Calculated properties

Task: estimate the PBEsol result for a Sb substitutional on Ta in beta-Ta2N (site fraction 1/18).
Answer: energy of substitution 4.14 eV

Q: What does AM05 give for a neutral Ca-on-Se antisite defect (next to 3 Ca, 2 Sr and 1 Y) in SrCa2YSe4 [No. 10] (32-atom cell, μi = μi(pure element)) (remark: doubtful: it includes the strain energy of another functional's geometry)?
A: The defect formation energy is 7.00 eV.

Q: What does AM05 give for a neutral La vacancy in MgLaPtGe2 [I-4m2] (25-atom cell, from the pure elements) (remark: doubtful: it includes the strain energy of another functional's geometry)?
A: The defect formation energy is 4.67 eV.

Q: What does BEEF-vdW give for a (100) surface slab of ScPd7Ge2 (approximately 8 Å thick, indexed in the ordered unit cell, with Pt on the outermost Pd sites)?
A: The work function Φ is 5.06 eV.